First-principles data

## CdI2-type cobalt dibromide(0001) surface, Br termination above Co
r²SCAN+U+rVV10 results
local moment on the cobalt atoms nearest the surface: 2.67 μB

## NiPt4 intermetallic [I4/m], (101) surface plane, a half layer of Ni termination above Pt
r2SCAN results
local moment on the nickel atoms nearest the surface: 1.15 μB
local moment on the platinum atoms nearest the surface: 0.27 μB

## Gd3RuO7 [Cmcm], (101) surface, ending in half a plane of O over O and O
r2SCAN results
local moment on the gadolinium atoms nearest the surface: 6.80 μB
local moment on the ruthenium atoms nearest the surface: 1.39 μB

## stannite-type Cu2FeGeSe4(101) surface, a half layer of Ge termination above Se
r2SCAN results
local moment on the iron atoms nearest the surface: 3.33 μB

## rock-salt MnTe [Fm-3m], (111) surface, ending in half a plane of Mn over Te
r²SCAN+rVV10 results
local moment on the manganese atoms nearest the surface: 3.87 μB

## YIrO4 [P21/c], (100) surface, ending in O over Y, O and IrO
r2SCAN results
local moment on the iridium atoms nearest the surface: 0.73 μB

## VB2O4 [C2/c], (010) surface, ending in VO2 over 2 B
r²SCAN+U results
local moment on the vanadium atoms nearest the surface: 2.14 μB

## FeV2S4 [C2/m], (100) surface, ending in half a plane of Fe over S
r2SCAN results
local moment on the iron atoms nearest the surface: 3.09 μB
local moment on the vanadium atoms nearest the surface: 1.68 μB